Computed values

Crystal & Symmetry & System & Theory & Result \\
\hline
Hf₃Ni₅ intermetallic & Cmcm & (001) slab & the study of adsorption in BEEF-vdW (on RPBE's structures) & BEEF-vdW ensemble uncertainty in the H adsorption energy 0.08 eV; σ(E_ads) of OH from the BEEF-vdW ensemble 0.23 eV; standard deviation of E_ads(H) − E_ads(OH) over the BEEF-vdW ensemble 0.26 eV \\
Zr₆Cr₇ intermetallic & C2/m & - & r2SCAN meta-GGA & bulk elastic modulus 82 GPa \\
BiSb2Te3 & P-3m1 & - & rev-vdW-DF2 & crystallographic density Dx 6.98 g cm⁻³; energy relative to the most stable decomposition products 42 meV per atom; electronic density of states at the Fermi level N(EF) 0.03 per eV per atom \\
Cu32Cd15PtO64 & C2 & - & r²SCAN+U & V/N 10.6 Å³ per atom \\
titanium vanadium carbide (Ti₂V₂C₃) & C2/m & - & r2SCAN meta-GGA & crystallographic density Dx 5.14 g cm⁻³; energy relative to the most stable decomposition products -8 meV per atom; cohesive energy 6.74 eV atom⁻¹; electronic density of states at the Fermi level N(EF) 0.38 per eV per atom \\
KCuSc2Se4 & Cmcm & - & HSE06 hybrid DFT & calculated smallest direct band-gap energy Eg,dir 1.70 eV; calculated band gap including spin-orbit coupling 1.36 eV \\
ZrTiN2 & P4/mmm & neutral N vacancy, N-rich & r2SCAN meta-GGA & formation energy 2.98 eV \\
MnFeGa₂ intermetallic & P4/mmm & (111) slab & r2SCAN meta-GGA & meta-GGA (r2SCAN) adsorption energy for *O -0.299 eV \\
gallium tin bismuth telluride (Ga₄SnBi₂Te) & I4̄2m & - & r²SCAN+rVV10 & magnetic moment 0.00 μB/atom \\
strontium rhodium silicide (SrRhSi) & P4/nmm & - & r2SCAN meta-GGA & V/N 24.8 Å³ per atom \\
1T-VSe₂ & - & double counting: fixed, kelvin: 600 & r²SCAN+DMFT at 600 K with a fixed double counting & magnetic-ion contribution to the states at the poorer edge of the DMFT gap (0 if there is no gap or a wide band sets it) 0.00 % \\
scandium zirconium antimonide (ScZr₂Sb) & P4₂/mmc & (102) slab & r2SCAN meta-GGA & γ_surf 1.28 J/m² \\